Simulation summary

## graphite (C) in P63/mmc
r2SCAN+rVV10 results
elastic constant (C11): 1106 GPa
elastic constant (C12): 192 GPa
elastic constant (C13): -4.6 GPa
elastic constant (C33): 41.5 GPa
elastic constant (C44): 4.3 GPa
experiment: C11 1060 GPa (graphite, 298 K, highly ordered pyrolytic graphite, in air), C12 180 GPa (graphite, 300 K), C13 15 GPa (graphite, 298 K, highly ordered pyrolytic graphite, in air), C33 35 GPa (graphite, polycrystal, HOPG, ultrasonic), C44 3.84 GPa (graphite, inelastic neutron scattering)

## Co3(PO4)2·H2O in P21/c
r2SCAN+U results
elastic constant (C11): 136 GPa
elastic constant (C12): 53.4 GPa
elastic constant (C13): 56.7 GPa
elastic constant (C22): 104 GPa
elastic constant (C23): 54.2 GPa
elastic constant (C33): 95.6 GPa

## monoclinic LuBiO4 in C2/c, No. 15
DFT (r2SCAN) results
elastic constant (C46): 1.4 GPa

## triclinic Ca3W3N5 in P-1, No. 2
DFT (r2SCAN) results
elastic constant (C44): 51.9 GPa
elastic constant (C55): 62.5 GPa
elastic constant (C66): 44.8 GPa
elastic constant (C14): -14.3 GPa
elastic constant (C15): -1.4 GPa
elastic constant (C16): 12.4 GPa

## orthorhombic LaNiAgAl5 in Imm2, No. 44
DFT (r2SCAN) results
elastic constant (C44): 45.9 GPa
elastic constant (C55): 59.7 GPa
elastic constant (C66): 73.1 GPa

## orthorhombic KBaFeO3 in Cmce, No. 64
r2SCAN+U results
elastic constant (C44): 23.4 GPa
elastic constant (C55): 17.3 GPa
elastic constant (C66): 16.5 GPa

## triclinic Cr2RuSe4 in P-1, No. 2
DFT (r2SCAN) results
elastic constant (C24): -0.3 GPa
elastic constant (C25): -2.7 GPa
elastic constant (C26): -3.4 GPa
elastic constant (C34): -0.7 GPa
elastic constant (C35): -6.9 GPa
elastic constant (C36): 2.2 GPa

## MnAl2 in I41/amd
DFT (r2SCAN) results
elastic constant (C11): 175 GPa
elastic constant (C12): 56.1 GPa
elastic constant (C13): 56.6 GPa
elastic constant (C33): 174 GPa
elastic constant (C44): 84.4 GPa
elastic constant (C66): 90.0 GPa